DFT results

r2SCAN+rVV10 with HSE06 band edges run on TiSi2 (021) (Cmcm)/cubic HfO2 (110) Schottky contact (remark: this method failed a lab check: a barrier's change between two metals on one substrate) finished: electron barrier = 1.42 eV, hole barrier = 4.01 eV
r2SCAN+rVV10 with HSE06 band edges run on Cu (001) coating on diamond-type C (110) finished: electron barrier = 4.00 eV
r2SCAN+rVV10 with HSE06 band edges run on Fd-3m LaRu2(111) on P-3m1 TiS2(0001) (remark: this method failed a lab check: a barrier's change between two metals on one substrate) finished: electron barrier = 0.25 eV, hole barrier = 0.37 eV
r2SCAN with HSE06 band edges run on Pd5In3 on Ga2AsSb(001) (remark: this method failed its lab check) finished: electron barrier = 0.14 eV, hole barrier = 0.27 eV
r2SCAN with HSE06 band edges run on InP (100) covered by Rh2Si (remark: this method failed a lab check: a barrier's change between two contacts on one III–V crystal; this method failed a lab check: a barrier's change between two nitrides or other such compounds on Si or Ge) finished: electron barrier = 0.44 eV, hole barrier = 0.90 eV
r2SCAN+rVV10 with HSE06 band edges run on Ta2Te3 (20-1)/Ba3As14 (010) Schottky contact (remark: this method failed a lab check: a barrier's change between two metals on one substrate) finished: electron barrier = 0.51 eV, hole barrier = 1.25 eV
r2SCAN+rVV10 with HSE06 band edges run on Cu3Al (100)/GdAlO3 (110) Schottky contact (remark: this method failed a lab check: a barrier's change between two metals on one substrate; 4f levels left out) finished: electron barrier = 2.68 eV, hole barrier = 4.16 eV
r2SCAN with HSE06 band edges run on PtTe2 on O-terminated diamond(111) (remark: this method failed its lab check) finished: electron barrier = 3.95 eV, hole barrier = 1.35 eV
r2SCAN with hybrid band edges run on Ga2Sn2O7/1L WSe2 stack (remark: a learned potential made the glass; this method failed its lab check) finished: electron barrier = -1.832 eV, hole barrier = 3.447 eV
r2SCAN with HSE06 band edges run on diamond (100) covered by V3Si (remark: this method failed its lab check) finished: electron barrier = 3.13 eV, hole barrier = 2.16 eV
r2SCAN with HSE06 band edges run on ZnTe (001) covered by Yb3Si5 (remark: this method failed a lab check: a barrier's change between two contacts on one III–V crystal; this method failed a lab check: a barrier's change between two nitrides or other such compounds on Si or Ge) finished: electron barrier = 0.80 eV, hole barrier = 1.16 eV
r2SCAN with HSE06 band edges run on diamond (100) covered by CaAu5 (remark: this method failed its lab check) finished: electron barrier = 3.99 eV, hole barrier = 1.31 eV
r2SCAN with HSE06 band edges run on Si (100) covered by Ta5B6 (remark: this method failed its lab check) finished: electron barrier = 0.49 eV, hole barrier = 0.62 eV
r2SCAN+rVV10 with HSE06 band edges run on Pm-3m ZrRu(110) on Fm-3m MnO(100) (remark: this method failed a lab check: a barrier's change between two metals on one substrate) finished: electron barrier = 0.81 eV, hole barrier = 2.20 eV
r2SCAN+rVV10 with HSE06 band edges run on TaO2 (110)/InP (110) Schottky contact (remark: this method failed a lab check: a barrier's change between two metals on one substrate) finished: electron barrier = 0.17 eV, hole barrier = 1.21 eV
r2SCAN with HSE06 band edges run on GaN (10-10) covered by Pt (remark: this method failed its lab check) finished: electron barrier = 1.57 eV, hole barrier = 1.59 eV [experiment: Pt on GaN: Schottky barrier for electrons 1 eV (film, n-type, MBE-grown, ideality factor 1.7-2.0, I-V), Schottky barrier for holes 0.49 eV (p-GaN, conventionally cleaned, Au-capped Pt, effective barrier, ideality factor about 2, forward I-V)]